According to LAK ΔSCF on r2SCAN geometries, an In atom (with a share of the trapped electrons; neighbours O at 2.04, 2.15, 2.28 and 2.29 Å; nearest metal In at 2.78 Å; 2.05 Å from the defect) at an O vacancy holding one H (charge -1; as H on metal; the missing O was bonded to 3 In and 1 Zn; nearest metals In at 2.0 Å, In at 2.1 Å, Zn at 2.3 Å, In at 2.5 Å and Zn at 3.3 Å) in amorphous multicomponent oxide with In, Ga and Zn cations in a mole ratio of 2:1:1 (remark: not checked against measurements; a learned potential made the glass; it may ionize in a larger cell; metals trap two of the electrons, and in HSE06 such forms are almost never as stable as charge +1; includes a lasting rearrangement of the glass; without the cell's charged background, about 0.2 eV higher per unit of positive charge) has an In 3d chemical shift in binding energy, referenced to the average of all In sites in the defect-free film of -0.47 eV.